At the r²SCAN+rVV10 level, SrAgGe3 (I4mm) shows an energy of formation of -0.30 eV per atom.
According to DFT (PBEsol), CuAlSnSe4 (I-4) has an energy of formation of -0.48 eV per atom.
According to DFT-LDA, Te2As2S (R-3m) has an energy of formation of -0.12 eV per atom.
At the vdW-DF3-opt2 level, Pd5InGe (P4/mmm) (remark: doubtful: it includes the strain energy of another functional's geometry) shows an energy of formation of -0.48 eV per atom.
According to rVV10, HfZrTiTe6 (P3m1) has an energy of formation of -0.74 eV per atom.
At the hybrid DFT (HSE06) level, NbMoIr2Al4 (P-4m2) shows an energy of formation of -0.50 eV per atom.
According to RPA@r²SCAN, NiPdAgIn (Pmmm) has an energy of formation of -0.20 eV per atom.
According to DFT (r2SCAN), elpasolite Cs2KGaF6 has an energy of formation of -3.10 eV per atom.
At the vdW-DF3-opt1 level, YGa4AlN6 (P3m1) shows an energy of formation of -0.86 eV per atom.
At the rev-vdW-DF2 level, Pt2CdGa2 (P-3m1) shows an energy of formation of -0.43 eV per atom.
According to MACE-MPA-0 (machine-learned potential), LuZr3N4 (Pm-3m) has an energy of formation of -1.81 eV per atom.
According to DFT (r2SCAN), YTlSTe (R3m) has an energy of formation of -1.47 eV per atom.